First-principles data

Cu (copper) (space group Fm-3m), (111) single crystal, transport along [10-1], fully diffuse surface scattering (p = 0) by r²SCAN + a Boltzmann size-effect model -> 295 K resistivity of a 5 nm-thick film 6.13 μΩ cm, 295 K resistivity of a 10 nm-thick film 4.06 μΩ cm, 295 K resistivity of a 20 nm-thick film 2.93 μΩ cm
am-SiO2 with a surface OH concentration of 4.1 per nm², C atom (in a molecule with no bond to the surface; bonded to 2 C and 2 Co) of intact adsorbed dicobalt hexacarbonyl tert-butylacetylene, 0.69 nm⁻² coverage by PBEsol ΔSCF on r²SCAN+rVV10 geometries (remark: its lab check passed, but had no case like this; one small patch, and a learned potential made the glass; the surface is metastable, as it has a lower form) -> C 1s core-level binding energy (CLBE, from the surface's pre-adsorption vacuum level, aligned to one measured peak) 289.91 eV
InGaZnO4 (amorphous, quench rate = 270 K/ps), Zn atom (bonded to 4 O; 2.86 Å from the defect) at interstitial H (charge -1; as a hydroxyl; nearest metals Zn at 2.4 Å, Zn at 2.5 Å, Ga at 2.5 Å, Zn at 2.9 Å and Zn at 3.1 Å) by r²SCAN (remark: not checked against measurements; a learned potential made the glass; metals trap two of the electrons, and in HSE06 such forms are almost never as stable as charge +1; without the cell's charged background, about 0.2 eV higher per unit of positive charge; with the core hole its sign may differ) -> Zn 1s BE shift (initial state only) vs. mean Zn BE of the defect-free film 0.11 eV, initial-state contribution to the Zn 1s binding energy shift, referenced to the same atom with no defect present 0.18 eV
amino-functionalized HfO2(001) (monoclinic phase, μ-NH2 coverage 3.8/nm², μ-OH coverage 3.8/nm²), butanethiol adsorbed, 1.06 nm² periodic slab model by transition-state theory on rev-vdW-DF2//r²SCAN+rVV10 (remark: not checked against measurements; the slab has a lower form) -> Arrhenius E_a for molecular desorption at 250 °C 0.58 eV, log10 k_des (k_des in s⁻¹) for desorption of the intact molecule at 150 °C 10.8, log10 k_des (k_des in s⁻¹) for desorption of the intact molecule at 250 °C 12.2, log10 k_des (k_des in s⁻¹) for desorption of the intact molecule at 350 °C 13.0
H adatom on Ru(0001) precovered with 6.9 Cl atoms per nm², periodic surface cell of 1.02 square nanometres by rev-vdW-DF2 -> net atoms-in-molecules (AIM) charge of the adsorbate -0.22 e, adsorption-induced work function change -0.05 eV, largest harmonic frequency of the adsorbed species 1149 cm^-1
(2×1) phase of Cl-covered Si(001), reaction GeH4(g) + Cl* → H* + GeH3Cl(g) (exchange with a surface group; the two bonds swap partners) at a surface Ge atom next to Si, 2.36 nm² simulation cell by transition-state theory on rev-vdW-DF2//r²SCAN+rVV10 (remark: not checked against measurements) -> log₁₀ of the rate of crossing the barrier from the gas, per free site, in s⁻¹, at p = 1 Torr and T = 400 °C -6.4, log₁₀ of the rate of crossing the barrier from the gas, per free site, in s⁻¹, at p = 1 Torr and T = 600 °C -4.3, log₁₀ of the rate of crossing the barrier from the gas, per free site, in s⁻¹, at p = 1 Torr and T = 800 °C -2.9, log₁₀ of the rate of crossing the barrier from the gas, per free site, in s⁻¹, at p = 1 Torr and T = 1000 °C -1.9
hydrogenated amorphous silicon, with 10% H (modelled as H12Si108), reaction Si-H + HF → Si-F + H2 of one molecule with one Si-H bond, lowest found in a search over such bonds by PBE0-D3(BJ) on r²SCAN+rVV10 geometries (remark: the same calculation in r2SCAN+rVV10 missed its lab check on reaction energies; a learned potential made the glass; some cells of the glass have a lower form) -> ΔE_rxn (vs. free molecule + empty glass, by-product removed to the gas phase, negative = favourable) -0.94 eV
gas-phase reaction SnI4 + H2O → SnI3(OH) + HI by transition-state theory on ωB97M-V//PBE0-D3(BJ) (remark: not checked against measurements; the barrier from the reactants' complex may be much higher) -> log10 k_eff (s⁻¹) per molecule at 100 Pa co-reactant pressure and 200 °C -6.4, log10 k_eff (s⁻¹) per molecule at 100 Pa co-reactant pressure and 300 °C -4.7, log10 k_eff (s⁻¹) per molecule at 100 Pa co-reactant pressure and 400 °C -3.4
bare Si(100), with buckled dimers (p(2×2)), band of the symmetric C-H stretch of CH3 bonded to N (2 modes per cell) at the reacting site after the step SiMe3(NMe2) → SiMe3* + NMe2*, 1.2 nm² cell by PBEsol (remark: the product may have lower forms) -> ω_harm (intensity-weighted mean) 2848 cm^-1
amorphous Si3N4 with 4.3 NH2 and 4.3 NH per 100 Å² of surface, reaction N-H* + Mo(NMe2)4 → N-Mo(NMe2)3* + HNMe2 (Mo(NMe2)4 = tetrakis(dimethylamido)molybdenum), 1.16 nm² periodic slab model by HSE06-D3(BJ)//r²SCAN+rVV10 (remark: not checked against measurements; its edge-sharing tetrahedra may be unusually reactive; one patch of a glass that a learned potential made; the slab has a lower form) -> net reaction energy with reactants and products at infinite separation -0.61 eV
the second transition state in the aqueous cleavage of the Si-O bond of Si(OH)F2-OSiH3 (a cluster model of SiO2) by NH2O⁻, 3 further explicit waters, etchant at 1 mol/L, associative path; at this point: Si-O forms by ωB97M-V/SMD//B3LYP-D4 -> Si-O Wiberg bond order (bond to the leaving group) 0.61, IAO-derived charge of the silicon center 1.90 e, leaving O atom charge (IAO) -1.04 e, Si-O Wiberg bond order (forming bond) 0.16
gaseous CuCp(N2), name: (cyclopentadienyl)(dinitrogen)copper by r²SCAN-D4//ωB97X-D3(BJ) (remark: not checked against measurements; a structure keeps a stray imaginary mode) -> adiabatic ionisation energy 7.68 eV